Simulation summary

formula	space group	case	theory	substitutional energy [eV]
orthorhombic CuYS₂	No. 62	substitutional Se on the S site (4-fold site), 1-in-16 replacement	r2SCAN meta-GGA	0.47
monoclinic Sn₃GeSi₆	No. 8	substitutional Pb on the Sn site (site 1 of 3), 1-in-9 replacement	PET-OMAD-S (machine-learned potential)	0.62
rhombohedral Rh₃Te₈	No. 148	substitutional Br on the Te site (4-fold site), 1-in-24 replacement	DFT (PBEsol)	0.64
orthorhombic Pd₄V₃	No. 65	substitutional Zn on the Pd site (15-fold site), 1-in-16 replacement	r²SCAN+SOC	-0.43